| Compound | Symmetry | Case | observed | Theory | Remark | Result |
|---|---|---|---|---|---|---|
| Na3AgLi4S4 | P-43m | - | - | PET-OMAD-S (machine-learned potential) | - | formation energy -1.02 eV/atom |
| In$_{4}$GaSc$_{3}$N$_{8}$ | P3m1 | neutral indium-on-scandium antisite (site 2 of 3), 48-atom supercell, elemental reference states | - | rev-vdW-DF2 | doubtful: it includes the strain energy of another functional's geometry | formation energy 4.00 eV |
| Li2AgP | P63/mmc | (0001) surface, 11.4 Å film | - | PBEsol | - | work function 1.94 eV |
| ilmenite-type potassium metaantimonate | - | - | - | RPBE | doubtful | hole mass (harmonic mean over directions) 4.687 m_e |
| rock salt scandium mononitride | - | (001) slab, slab thickness = 11.2 Å | - | LDA | - | density of states within about 0.2 eV of the Fermi level 0.017 states/eV per atom |
| V$_{2}$Mo$_{8}$Ge$_{3}$Si$_{3}$ | C2 | neutral germanium-on-silicon antisite (next to 2 Ge and 8 Mo), 32-atom supercell, elemental reference states | - | PBE | - | formation energy 0.82 eV |
| α-aluminium oxide | R-3c | nitrogen-for-oxygen substitution, 1-in-24 replacement | - | PBE | - | lattice constant a 4.823 Å; lattice constant c 13.15 Å; mean distance from the doped site to its 4 nearest neighbours 1.969 Å; change in volume per atom 0.659 % |
| MnReSb$_{8}$ | P1 | - | - | r2SCAN | - | net magnetic moment 0.24 μB/atom |
| Ge$_{3}$Sn | P3m1 | - | - | optB88-vdW | - | density of states within about 0.4 eV of the Fermi level 0.128 states/eV per atom |
| hcp cadmium metal | - | (0001) slab, slab thickness = 7.9 Å | Cd (P63/mmc): work function 4.1 eV (value at 0 K) | PBEsol | - | work function 3.98 eV |
| zinc blende gallium antimonide | - | - | - | PET-OMAD-S (machine-learned potential) | - | volume 28.5 Å³/atom |
| Si$_{3}$GeC$_{2}$O$_{4}$ | C2 | two-dimensional (2D) nanosheet, layer count 2 | - | HSE06@PBE | doubtful | electron affinity 3.91 eV |
| Sc2InN3 | P-3m1 | Si substituting for N (next to 3 In and 3 Sc), 1 in 12 | - | PBE | - | lattice constant a 3.306 Å; lattice constant c 8.139 Å; mean distance from the doped site to its 6 nearest neighbours 2.502 Å; change in volume per atom 6.674 % |
| YSc$_{4}$N$_{5}$ | C2/m | (100) slab, slab thickness = 9.4 Å | - | PBE | - | surface energy 2.76 J/m2 |
| cinnabar HgTe | P3121 | (10-10) surface, 5.5 Å film | HgTe (F-43m): electron affinity 5.5 eV | PBE | - | electron affinity 4.13 eV |
| Mg2SnGeO6 | R3 | neutral Sn-on-Ge antisite, 40-atom cell | - | RPBE | - | theoretical widest gap near the Fermi level 3.103 eV; theoretical gap between filled and empty levels 3.103 eV |
| TiBrCl | P4/nmm | (100) surface, 4.6 Å film | - | HSE06 | - | theoretical band gap 2.58 eV |
| gallium(II) selenide | - | lead-for-gallium substitution in a sheet, biaxially strained in plane by +2%, doped at 1 in 18 | - | r2SCAN | - | largest spin moment on one atom 0.141 μB |
| wurtzite silicon carbide | - | antimony-for-carbon substitution, 1-in-24 replacement | - | PBEsol | - | substitution energy 7.34 eV |
| Mg$_{5}$ZnS$_{6}$ | P31m | - | - | PET-OMat-S (machine-learned potential) | - | energy of mixing from ZnS and MgS in the P63mc structure 5.629 meV/atom |
| Cs4MnCoS4 | I222 | - | - | PBE | - | volume 33.3 Å³/atom |
| W$_{3}$Re | Immm | (010) slab, slab thickness = 4.4 Å | - | r2SCAN | - | density of states within about 0.2 eV of the Fermi level 0.736 states/eV per atom |
| Hf$_{3}$TiN$_{4}$ | Cmmm | - | - | PBE | - | density of states within about 0.4 eV of the Fermi level 0.369 states/eV per atom |
| CoPtNi | P3m1 | - | - | PET-OMat-S (machine-learned potential) | - | volume 12.8 Å³/atom |